1. rhombohedral Ga₂Al₅P₄As₃ [R3m], ε_biax = +1% in the (101̄0) plane: PET-OMAD-S (machine-learned potential) atomic volume 22 Å³/atom
2. Pt5ZnP [P4/mmm]: OFR2 atomic volume 15 Å³/atom
3. monoclinic Ca₂Si₃O₈ [C2/m]: GGA-PBEsol atomic volume 10 Å³/atom
4. MgSc2SiSe6 [R-3]: DSH theoretical energy band gap 1.4 eV
5. rhombohedral ordered LiTa₀.₅Nb₀.₅O₃ [R3]: r²SCAN a-axis lattice constant 5.136 Å, lattice constant c 13.84 Å, density 6.046 g/cc, average nearest-neighbour interatomic distance 1.924 Å
6. hexagonal La₂PtAs₂ [P6₃/mmc], ε_biax = -3% in the (0001) plane: r²SCAN atomic volume 25 Å³/atom
7. tetragonal TiCo₄Al₃ [I4/mmm], 9 GPa: EAM (force field) atomic volume 13 Å³/atom
8. tetragonal CuAuLi₈ [I4₁/a]: CHGNet 0.3.0 (machine-learned potential) atomic volume 16 Å³/atom